Computed values

formula  symmetry  theory  remark  lattice thermal conductivity along a at 300 K by the Boltzmann equation in r2SCAN [W/(m K)]  lattice thermal conductivity along b at 300 K by the Boltzmann equation in r2SCAN [W/(m K)]  lattice thermal conductivity along c at 300 K by the Boltzmann equation in r2SCAN [W/(m K)]  mean lattice thermal conductivity with one isotope of each element at 300 K by the Boltzmann equation in r2SCAN [W/(m K)]  lattice thermal conductivity in its best direction at 300 K by the Boltzmann equation in r2SCAN [W/(m K)]
SnZnHg2Cs2Sb4  Pmn2_1  DFT-r2SCAN  without scattering by electrons; metallic, and in good metals electrons carry most of the heat; the lattice part leaves out scattering by electrons, so may be too high  0.71  0.47  0.45  0.55  0.71